{"compound": "rhombohedral ordered In0.8Ga0.2P0.6As0.4", "space_group": "R3m", "method": "GFN1-xTB (tight binding)", "elastic stiffness coefficient c44 [GPa]": 19.30, "ν (Hill average)": 0.347, "Vickers hardness HV from an empirical formula [GPa]": 3.231, "longitudinal wave speed cL in a polycrystal [km s⁻¹]": 4.300, "shear sound speed (polycrystalline) [km s⁻¹]": 2.082, "θD from elastic constants [K]": 235.2}
{"compound": "trigonal Mo4Al2CN", "space_group": "P-3m1", "method": "SevenNet-l3i5 (machine-learned potential)", "elastic stiffness coefficient c44 [GPa]": 68.17, "ν (Hill average)": 0.354, "longitudinal wave speed cL in a polycrystal [km s⁻¹]": 5.922, "shear sound speed (polycrystalline) [km s⁻¹]": 2.812, "θD from elastic constants [K]": 397.8}
{"compound": "BaCaPd4Bi4", "space_group": "I4/mmm", "method": "PET-OMAD-S (machine-learned potential)", "elastic stiffness coefficient c44 [GPa]": 14.46, "ν (Hill average)": 0.368, "longitudinal wave speed cL in a polycrystal [km s⁻¹]": 2.951, "shear sound speed (polycrystalline) [km s⁻¹]": 1.347, "θD from elastic constants [K]": 153.8}
{"compound": "trigonal PbSi3C2Ge2", "space_group": "P3m1", "method": "PET-OMat-S (machine-learned potential)", "elastic stiffness coefficient c44 [GPa]": 48.89, "ν (Hill average)": 0.254, "longitudinal wave speed cL in a polycrystal [km s⁻¹]": 5.424, "shear sound speed (polycrystalline) [km s⁻¹]": 3.115, "θD from elastic constants [K]": 392.5}